Simulation summary

Crystal; Case; Functional; Remark; Result
the reaction Ni(Me-amd)* → Ni(CH3NC(CH3)NCH2)* + H* on Al/Ni-terminated NiAl(110); Me-amd: N,N'-dimethylacetamidinate; rev-vdW-DF2; this method puts whole depositions too far uphill; reaction energy for separately adsorbed reactants and products 0.41 eV
reaction Rh(hfac)* → Rh* + hfac* on Rh(211); hfac: hexafluoroacetylacetonate; RPBE//rev-vdW-DF2; this method puts whole depositions too far uphill; reaction energy for separately adsorbed reactants and products 0.44 eV
dissociation of Mo(HBr)(NH2)Br3* into Mo(NH2)Br3* and HBr* on Mo/N-terminated β-Mo2N(001); -; r2SCAN+rVV10//rev-vdW-DF2; "this method puts whole depositions too far uphill; may include the slab's own magnetism"; reaction energy for separately adsorbed reactants and products -0.21 eV
reaction Ti(N(CH3)2)Cl* → Ti(N(CH3)2)* + Cl* on N/Ti-terminated TiN(100); -; RPBE//rev-vdW-DF2; this method puts whole depositions too far uphill; reaction energy for separately adsorbed reactants and products 1.45 eV
reaction Rh(acac)2* + H* → Rh(acac)* + Hacac* on Al/Rh-terminated RhAl(110); Hacac: acetylacetone (enol), acac: acetylacetonate; optB88-vdW//rev-vdW-DF2; this method puts whole depositions too far uphill; reaction energy for separately adsorbed reactants and products 0.06 eV
CH3CH* → CH2CH* + H* on W(110); -; optB88-vdW//rev-vdW-DF2; not checked against measurements; reaction energy for separately adsorbed reactants and products -0.75 eV
Ir(111) with 3.9 Br per nm² on its terrace; etch step *IrBr + *Br → IrBr2(g) (the Ir is an adatom, and takes Br from the terrace), 1.02 nm² cell; rev-vdW-DF2//r2SCAN+rVV10; "not checked against measurements; its electronic state is in doubt"; ΔE to the adsorbed final state, prior to desorption -0.11 eV
methylated amorphous SiO2 (a model of SiOCH), with 2.8 Si-CH3 and 1.4 OH per nm²; "reaction O-H* + Ru(tmm)(CO)3 → O-Ru(CO)3(tmm·H)* (Ru(tmm)(CO)3 = tricarbonyl(trimethylenemethane)ruthenium) at a full inhibitor layer of butyltrihydroxysilane (bound by Si(nBu)(OH)3 → SiC4H11O3* + H*; 2.8 per nm²), 1.45 nm² cell"; r2SCAN+rVV10; "not checked against measurements; one patch of a glass that a learned potential made; the slab may have a lower form"; E(adsorbed products) − E(separated reactants) 0.71 eV
FSG (SiOF) with 7 at.% F (modeled as Si36F8O68); reaction Si-O + NH3 → Si-NH2 + H-O of one molecule with one Si-O bond, at one 1.61 Å bond picked for a low transition state, with the attacked Si bonded to 1 F and 3 O, and the leaving O to 2 Si at an angle of 135° to the bond; rev-vdW-DF2 on r2SCAN+rVV10 geometries; "the same calculation in r2SCAN+rVV10 missed its lab check on reaction energies; the glass is a bond-switching model"; energy of reaction from the separated gas molecule and glass, negative when energetically favored 0.18 eV
pristine Ru(0001); "reaction HfCp(OMe)3 → C8H13HfO3* + H* (by C-H scission; HfCp(OMe)3 = (cyclopentadienyl)trimethoxohafnium) at a full inhibitor layer of butanethiol (bound by BuSH → C4H9S* + ½ H2; 5.7 per nm²), less one molecule per cell,, 1.57 nm² cell"; rev-vdW-DF2//r2SCAN+rVV10; not checked against measurements; E(adsorbed products) − E(separated reactants) 0.32 eV
pristine Cu(111); "reaction RuO4 → RuO3* + O* at a full inhibitor layer of ethanol (bound by EtOH → C2H5O* + ½ H2; 4.7 per nm²), less one molecule per cell,, 1.48 nm² cell"; r2SCAN+rVV10; "not checked against measurements; the inhibitors move aside, over an unknown barrier"; E(adsorbed products) − E(separated reactants) -3.62 eV
PtCl2(CO)2_ads + SiI3_ads → PtCl(CO)2_ads + SiClI3_ads over PtSi(011) with Si termination (cell axes b < a < c); -; rev-vdW-DF2; "this method puts whole depositions too far uphill; a pose with a barely broken bond is lower; a bond is so stretched that an adsorbate may be little more than its pieces"; reaction energy for separately adsorbed reactants and products 0.32 eV